First-principles data

compound & space group & system & method & remark & result \\
\hline
SrMgZn2Ge2 (strontium magnesium zinc germanide) & P-3m1, trigonal & (11-20)-oriented surface, slab thickness = 8.6 Å & HSE06 & - & IP 3.4 eV \\
Ti3Ni4Ge4 & Immm & - & PBEsol & - & formation energy per atom -0.6 eV/atom \\
Ti5TaCo6 & Cmmm & (010) surface, 12.5 Å film & PBEsol+DMFT & - & calculated VBM–CBM gap 0.0 eV \\
thortveitite-type Ca2As2O7 & C2/m & (110) surface, 11.1 Å film & HSE06 & doubtful: the cells may differ in a second way, such as a distortion that only some of them made, so their differences needn't come from the stated change & electron affinity 2.1 eV \\
Ru3Pt5 intermetallic & P4/mmm, tetragonal & substitutional Ag impurity at the Ru site (site 2 of 2), 16.7% Ag doping & rev-vdW-DF2 & - & density of states N(E) averaged over approximately E_F ± 0.4 eV 1.296 states/eV per atom \\
RuCoGa2 & Fm-3m & (110) surface, 8.3 Å film & LDA & - & calculated VBM–CBM gap 0.0 eV \\
Ta4NbC4 (tantalum niobium carbide) & I4/m, tetragonal & (001)-oriented surface, slab thickness = 8.9 Å & HSE06 & - & electron work function 3.7 eV \\
SrPdAuGa2 intermetallic & Cmme, orthorhombic & substitutional Cu impurity at the Pd site, on 1 of 6 sublattice sites & PBEsol & - & density of states N(E) averaged over approximately E_F ± 0.4 eV 0.474 states/eV per atom \\